Simulation summary

DFT-r2SCAN gives Rh<sub>3</sub>PS<sub>4</sub> [Cc] a G of 86 GPa and a Young's modulus E of 217 GPa.
PBEsol, quasi-harmonic to first order predicts that KAl(CO3)2 [R-3] has an average linear thermal expansion coefficient at 300 K (PBEsol) of 12.7 10⁻⁶/K, an average Grüneisen parameter at 300 K (PBEsol) of 0.90, a PBEsol thermal pressure coefficient at 300 K of 1.97 MPa/K, a PBEsol linear CTE along a at 300 K of 7.8 10⁻⁶/K, a PBEsol linear thermal expansion coefficient along the b axis at 300 K of 7.8 10⁻⁶/K and a CTE ∥ c at 300 K (PBEsol) of 22.6 10⁻⁶/K.